## RePtBe4 (F-43m)
r²SCAN results
depth of absorption at 30.4 nm by TDDFT: 22.8 nm
depth of absorption at 58.4 nm by TDDFT: 9.3 nm
reflectance at 30.4 nm by TDDFT: 0.76 %
reflectance at 58.4 nm by TDDFT: 18.1 %

## WB (P63/mmc)
r²SCAN results
depth of absorption at 30.4 nm by TDDFT: 21.4 nm
depth of absorption at 58.4 nm by TDDFT: 5.6 nm
reflectance at 30.4 nm by TDDFT: 0.38 %
reflectance at 58.4 nm by TDDFT: 40.4 %

## technetium (Tc) (No. 194)
r²SCAN results
depth of absorption at 30.4 nm by TDDFT: 14.6 nm
depth of absorption at 58.4 nm by TDDFT: 4.1 nm
reflectance at 30.4 nm by TDDFT: 0.73 %
reflectance at 58.4 nm by TDDFT: 42.2 %

## BN (F-43m)
r²SCAN results
depth of absorption at 30.4 nm by TDDFT: 34.7 nm
depth of absorption at 58.4 nm by TDDFT: 4.6 nm
reflectance at 30.4 nm by TDDFT: 3.88 %
reflectance at 58.4 nm by TDDFT: 45.4 %

## LiAl5S8 (No. 51)
r²SCAN results
depth of absorption at 30.4 nm by TDDFT: 344.4 nm
depth of absorption at 58.4 nm by TDDFT: 19.8 nm
reflectance at 30.4 nm by TDDFT: 0.28 %
reflectance at 58.4 nm by TDDFT: 12.5 %

## 3C-silicon carbide (No. 216)
r²SCAN results
depth of absorption at 30.4 nm by TDDFT: 49.5 nm
depth of absorption at 58.4 nm by TDDFT: 9.7 nm
reflectance at 30.4 nm by TDDFT: 0.80 %
reflectance at 58.4 nm by TDDFT: 44.9 %

## Re14RuOs (No. 156)
r²SCAN results
depth of absorption at 30.4 nm by TDDFT: 37.3 nm
depth of absorption at 58.4 nm by TDDFT: 3.9 nm
reflectance at 30.4 nm by TDDFT: 0.29 %
reflectance at 58.4 nm by TDDFT: 49.6 %

## thorium monosulfide (ThS) (No. 194)
r²SCAN results
depth of absorption at 30.4 nm by TDDFT: 31.4 nm
depth of absorption at 58.4 nm by TDDFT: 8.4 nm
reflectance at 30.4 nm by TDDFT: 1.4 %
reflectance at 58.4 nm by TDDFT: 12.6 %